Simulation summary

HfF<sub>4</sub>(100) plus one HfF<sub>4</sub> unit, reaction Hf* + 4 F* + HI(g) → HfF3I(g) + HF(g) at the added Hf atom (originally bonded to 6 F), 1.52 nm² surface cell / HSE06-D3(BJ)//r²SCAN+rVV10 (remark: r2SCAN+rVV10 missed its lab check on which materials etch) / overall reaction energy, normalized per atom removed: 1.91 eV
reaction (EtCp)* → cyclo[C(CHCH3)CHCHCHCH]* + H* on Ni/Si-terminated NiSi(111) / optB88-vdW//rev-vdW-DF2 (remark: not checked against measurements) / ΔE of reaction with adsorbates at infinite separation: 0.08 eV
S substituting for Si at the Σ9 (221)[1-10] symmetric tilt grain boundary in fluorite CoSi2, 0.79 solute atoms per nm² / LAK + Landauer transport (remark: the same calculation in r2SCAN missed its lab check on pure metals' clean boundaries; may not be converged) / additional specific resistance due to the solute: -0.080 fΩ m² / RA: 1.97 fΩ m² / mean reflection coefficient for electrons: 61.4 % / Landauer–Büttiker conductance per unit area: 0.3114 ×10¹⁵ S/m²
beta-Ga<sub>2</sub>O<sub>3</sub> in C2/m, Pd<sub>Ga</sub> center, lowest-energy configuration for each charge state / HSE (remark: the supercell may bias an open shell's anisotropy; not checked against measurements) / formation energy change ΔE<sub>form</sub> at the VBM for defect charge -1 and a -1.5% hydrostatic change in cell volume: 153 meV / formation energy change ΔE<sub>form</sub> at the VBM for defect charge -1 and a +1.5% hydrostatic change in cell volume: -152 meV / formation energy at -2% (001) biaxial strain relative to the unstrained crystal, charge state -1, Fermi level at the valence band maximum: 293 meV / formation energy at +2% (001) biaxial strain relative to the unstrained crystal, charge state -1, Fermi level at the valence band maximum: -427 meV / change in defect formation energy at -1% strain under uniaxial stress along [100], charge state -1, Fermi level at the VBM: 34 meV / change in defect formation energy at +1% strain under uniaxial stress along [100], charge state -1, Fermi level at the VBM: -37 meV
H_i in amorphous InGaZnO<sub>4</sub>, 168-atom supercell, sample 4, E<sub>F</sub> at the CBM, referenced to ½H<sub>2</sub> / DD-PBE0 (remark: a learned potential made the glass; not checked against measurements) / ΔE<sub>f</sub> of the most stable configuration among the sites, q = +1: -0.74 eV / energy of formation at the most favourable site (charge -1, only the hydride included at -1): 0.25 eV
O vacancy with added N near the amorphous Al<sub>2</sub>O<sub>3</sub>/amorphous InGaZnO<sub>4</sub> interface, 6.4 Å into the a-InGaZnO<sub>4</sub> from interface 1 / HSE (remark: one site in one model; the glass itself may hold the carrier; includes a wider rearrangement of the stack; this method missed its lab check) / thermodynamic transition level ε(+3/+2) relative to the valence band maximum of amorphous InGaZnO<sub>4</sub>: 2.05 eV / thermodynamic transition level ε(+2/-1) relative to the valence band maximum of amorphous InGaZnO<sub>4</sub>: 2.35 eV
clean (110) facet of W, reaction [C6H13S]* + Mo(CO)6 → [C6H13S]Mo(CO)5* + CO at a full inhibitor layer of hexanethiol (bound by HexSH → C6H13S* + ½ H2; 6.1 per nm²), 1.48 nm² supercell / r²SCAN+rVV10 (remark: not checked against measurements; other bonds change too; the separated products may be too high) / net reaction energy with reactants and products at infinite separation: 1.12 eV
the gas-phase dissociative electron attachment e⁻ + TiCp2Cl → TiCpCl⁻ + Cp / PBE0-D3(BJ)//ωB97X-D3(BJ) (remark: not checked against measurements; a ground state's spin is unsure) / reaction threshold energy from thermochemistry at 0 K: 2.94 eV
a-In-Zn-O (cation ratio In:Zn = 1:5), Zn atom (bonded to 5 O at 2.03 to 2.12 Å), defect-free, melt-quenched sample 1 / HSE06 on r²SCAN geometries (remark: such values missed their lab check; a learned potential made the glass) / nuclear quadrupole coupling constant C_Q of ⁶⁷Zn: 10.3 MHz
gaseous Fe(CO)3(PH3), name: tricarbonyl(phosphine)iron / PBE0-D3(BJ)//ωB97X-D3(BJ) (remark: a ground state's spin is unsure) / S–T gap E<sub>singlet</sub> − E<sub>triplet</sub> (without ZPVE): 0.47 eV
orthorhombic GeAsSe in Pnna, Co<sub>i</sub> center / r²SCAN+rVV10 (remark: a lower state may be missing) / Co local moment for q = 0 (PAW sphere): 1.22 Bohr magnetons
Ge-doped GaAs (F-43m, 6.25% of Ga sites substituted, 1.4×10²¹ cm⁻³), periodic charge-neutral doping, pristine r2SCAN lattice constants, SOC not included / r²SCAN (remark: not checked against measurements) / L-valley offset from the conduction band edge in the undoped material: 0.411 eV / doping-induced shift of the L valley relative to the conduction band edge: 0.083 eV
gas-phase dissociative ionization e⁻ + Nb(O)Me2 → NbMe2⁺ + O + 2 e⁻ / ωB97M-V//ωB97X-D3(BJ) (remark: not checked against measurements) / reaction threshold energy from thermochemistry at 0 K: 14.30 eV
cubic BN, Ti<sub>i</sub> center / r²SCAN (remark: the spin is unsure; a lower state may be missing) / number of unpaired electrons (q = +4): 0.0 / number of unpaired electrons (q = +2): 0.0 / number of unpaired electrons (q = 0): 0.0 / number of unpaired electrons (q = -1): 1 / Ti local moment for q = -1 (PAW sphere): 0.57 Bohr magnetons
unsupported (101) nanosheet comprising 3 cationic layers of t-ZrO<sub>2</sub> (P42/nmc), indices w.r.t. 3.6×3.6×5.2 Å cell, O swapped for 2 F on both sides, 4× per side per 45 Å² / one-shot HSE06 on r²SCAN+rVV10 orbitals and geometries (remark: not checked against measurements; it may have no barrier to the lower form; only metastable; the k-mesh can miss a band edge) / ionization energy averaged over both surfaces: 11.04 eV / EA (average of both surfaces): 4.89 eV / calculated energy gap (counting any surface states): 6.14 eV
clean (111) facet of Cu, tetrakis(dimethylamido)hafnium adsorbed on a full inhibitor layer of pivalic acid (bound by tBuCOOH → C5H9O2* + ½ H2; 3.4 per nm²), less one molecule per cell,, 1.48 nm² supercell / transition-state theory on optB88-vdW//r²SCAN+rVV10 (remark: not checked against measurements; the inhibitors move aside, over an unknown barrier; with estimated vibrations) / molecular desorption activation energy from the local Arrhenius slope at 250 °C: 1.21 eV / log10[k<sub>des</sub>,mol (s⁻¹)] at 150 °C: 7.9 / log10[k<sub>des</sub>,mol (s⁻¹)] at 250 °C: 10.6 / log10[k<sub>des</sub>,mol (s⁻¹)] at 350 °C: 12.5
Ba-doped monoclinic Hf<sub>0.25</sub>Zr<sub>0.75</sub>O<sub>2</sub> (P21/c) with Ba on 6.25% of cation sites and charge-compensating vacancies on 3.12% of O sites, zero pressure, one Zr<sub>23</sub>Hf<sub>7</sub>Ba<sub>2</sub>O<sub>62</sub> SQS / r²SCAN+rVV10 / effective CN of Ba: 5.9 / average bond length of Ba: 2.573 Å / effective CN of Zr: 6.5 / average bond length of Zr: 2.136 Å / effective CN of Hf: 6.7 / average bond length of Hf: 2.130 Å
MoO(C<sub>2</sub>H<sub>4</sub>)F<sub>3</sub>_ads on molybdenum (110) / r²SCAN+rVV10//rev-vdW-DF2 (remark: the same calculation in rev-vdW-DF2 missed its lab check) / E<sub>f</sub> [Mo(s)/CH<sub>4</sub>(g)/HF(g)/H<sub>2</sub>O(g)/H<sub>2</sub>(g) references]: -3.50 eV
clean Si<sub>0.5</sub>Ge<sub>0.5</sub>(100) p(2x2) slab with tilted dimers, one impact of a neutral 25 eV Ar atom, normal incidence, impact parameters 0.68 Å to Ge (4.4 Å deep) and 1.25 Å to Si (5.8 Å deep), slab at 0 K, depth measured from the topmost host atom, positive inward / r²SCAN molecular dynamics (remark: one trajectory, not a mean) / kinetic energy carried by the projectile 1.2 fs into the trajectory: 25.04 eV / kinetic energy carried by the projectile 7.1 fs into the trajectory: 25.00 eV / kinetic energy carried by the projectile 13 fs into the trajectory: 24.74 eV / kinetic energy carried by the projectile 19 fs into the trajectory: 23.90 eV / kinetic energy carried by the projectile 25.1 fs into the trajectory: 22.28 eV / kinetic energy carried by the projectile 31.5 fs into the trajectory: 20.53 eV
SiO<sub>2</sub>-covered Si(110) (model #2), model's only O atom bonded to one H and one Si in the amorphous SiO2 in a stack / PBEsol on HSE06 geometries (remark: atoms' shifts narrowly missed their lab check; one small model of the interface) / O 1s initial-state CLS with respect to the average line position in the a-SiO<sub>2</sub> interior: -0.17 eV
P substituting for Al at the metastable form of the coincidence interface of RuAl(110) with O-terminated α-quartz SiO2(0001), on the most open Al position, 1 solute per 1.26 nm², 10:6 surface-cell ratio, 0° in-plane rotation, SiO<sub>2</sub> under 1.1% and -1% strain / r²SCAN (remark: not checked against measurements; an idealized interface, with no sites tried inside the SiO2; the partner has distorted; the clean interface may be only metastable; may not be fully relaxed; the host has moments that may be an artifact; the interface was relaxed in a higher electronic state) / energy change on moving the solute from a substitutional site in bulk RuAl to the segregation site: -0.06 eV
substitutional N on the O site in amorphous In-Ga-O (In:Ga = 3:1), at the position of a host O atom formerly bound to In (2.14 Å), In (2.19 Å) and In (2.28 Å) / HISS (remark: a learned potential made the glass; not checked against measurements, and a related check on crystals missed; one site in one model) / O-vacancy filling reaction energy vs. ½N<sub>2</sub> (q<sub>empty</sub> = 0, q<sub>filled</sub> = -1, E<sub>F</sub> at CBM, favorable below zero): 0.41 eV / O-vacancy filling reaction energy vs. ½N<sub>2</sub> (q<sub>empty</sub> = +2, q<sub>filled</sub> = -1, E<sub>F</sub> at CBM, favorable below zero): 0.10 eV
wz-Al<sub>0.83</sub>Sc<sub>0.17</sub>N with a cation-site La concentration of 8.33%, stress-free, Al<sub>36</sub>Sc<sub>8</sub>La<sub>4</sub>N<sub>48</sub> SQS supercell, one configuration, monodomain / HSE (remark: not checked against measurements) / piezoelectric modulus e<sub>33</sub>: 2.07 C/m² / piezoelectric modulus e<sub>31</sub>: -0.64 C/m² / piezoelectric modulus e<sub>15</sub>: -0.41 C/m² / e31,f: -1.59 C/m²
hexagonal Ru in P6<sub>3</sub>/mmc, unsupported (0001) film with a thickness of 1.71 nm, made, 8 atomic layers thick, top surface covered by an ordered hydrogen overlayer at 7.9 atoms nm⁻², T = 300 K, current ∥ [11-20] / RPBE on rescaled r²SCAN geometries (remark: not checked against measurements) / ballistic conductance divided by width (G<sub>b</sub>/W): 30.3 G₀/nm / Sharvin conductance per unit area: 1.36 ×10¹⁵ S/m² / ballistic conductance per area normalized to the bulk value: 0.949 / ratio of electrical conductivity to that of the bulk for a common constant relaxation time: 0.742 / ballistic conductance relative to the clean film along the same crystal direction: 0.914
AlN in P63mc, ordered alloy with Sc on 1 of 4 Al sites, wurtzite structure, neutral Al3ScN4 cell of symmetry P3m1, Sc fills whole (0001) planes, in shear on (10-10) along [-12-10], other stresses relaxed / HSE06 on r²SCAN geometries (remark: on a coarse k-mesh that may miss the band edges) / HOMO–LUMO gap at the maximum r2SCAN stress (zero if the dopant introduces carriers): 4.37 eV
amorphous In-Ga-Zn oxide (In:Ga:Zn = 2:1:1), Ga atom (bonded to 4 O; 3.38 Å from the defect) at an O vacancy (charge 0; the missing O was bonded to 1 In, 1 Ga and 1 Zn; nearest metals Ga at 1.5 Å, In at 1.9 Å, Zn at 2.5 Å, Ga at 3.4 Å and Zn at 3.5 Å) / r²SCAN (remark: not checked against measurements; a learned potential made the glass; with the core hole its sign may differ) / initial-state chemical shift of the Ga 1s binding energy from its mean in the defect-free film: 0.13 eV / initial-state Ga 1s core-level shift (CLS) from the same atom's binding energy in the pristine structure: 0.04 eV
diamond cubic Si, Zn<sub>Si</sub>–F<sub>i</sub>, charge 0, spin 1/2, about Cs symmetry, nucleus: Zn with 1 F at 2.07 Å and 3 Si at 2.32 to 2.51 Å, part of the defect, 2.51 Å from the atom with the most spin / HSE / eQV_zz/h (⁶⁷Zn): -48.9 MHz / η<sub>EFG</sub>: 0.62 / net spin within the atom's Voronoi cell: 0.129 electrons / s-projected spin magnetization within the atom's PAW sphere: -0.004 electrons / local p-channel spin population (PAW-sphere projection): 0.067 electrons / integrated d spin density inside the atomic PAW sphere: 0.007 electrons
alpha-Al<sub>2</sub>O<sub>3</sub> in R-3c, Si<sub>Al</sub>–V<sub>O</sub>, lowest-energy configuration for each charge state / HSE (remark: the supercell may bias an open shell's anisotropy; not checked against measurements) / dE_f/dε_∥ ((001) biaxial strain, tension positive, charge state -2, E<sub>F</sub> = E<sub>VBM</sub>): -540 meV/% / strain derivative of the defect formation energy for uniaxial stress along [100] (tensile strain positive), charge state -2, E<sub>F</sub> at the VBM, minimum over defect orientations: -259 meV/% / upper limit over orientations of the formation energy vs. tensile strain slope, uniaxial stress along [100], charge -2, Fermi energy at the valence band edge: -81 meV/%
PdBi in Cmc21, r2SCAN structure, axes b < a < c / r²SCAN / G/A (ballistic) across (001): 0.485 ×10¹⁵ S/m² / G/A (ballistic) across (100): 0.501 ×10¹⁵ S/m² / G/A (ballistic) across (010): 0.497 ×10¹⁵ S/m² / G/A (ballistic) across (110): 0.529 ×10¹⁵ S/m² / G/A (ballistic) across (101): 0.496 ×10¹⁵ S/m² / G/A (ballistic) across (011): 0.510 ×10¹⁵ S/m²
single Rh adatom at an A-type step on Rh(111) with 50% Ru in the edge row, at every other site / transition-state theory on r²SCAN+rVV10 with PBEsol's prefactor (remark: this method missed its lab check on barriers; the program warned about an electronic state; the slab's magnetism may be an artefact; the added element's arrangement is assumed) / hopping rate per path along the step edge, at its foot, at 25 °C: 0.049 s⁻¹ / hopping rate per path along the step edge, at its foot, at 100 °C: 31 s⁻¹ / hopping rate per path along the step edge, at its foot, at 250 °C: 50000 s⁻¹ / hopping rate per path along the step edge, at its foot, at 400 °C: 3e+06 s⁻¹
the gas-phase dissociative ionization e⁻ + Co(NH2) → Co⁺ + NH2 + 2 e⁻ / r²SCAN-D4//ωB97X-D3(BJ) (remark: not checked against measurements) / reaction threshold energy from thermochemistry at 0 K: 10.76 eV
gaseous InMe3(NHMe2), name: (dimethylamine)trimethylindium / PBE0-D3(BJ)//ωB97X-D3(BJ) (remark: not checked against measurements) / vertical IP: 8.14 eV / adiabatic ionisation potential (AIP): 7.23 eV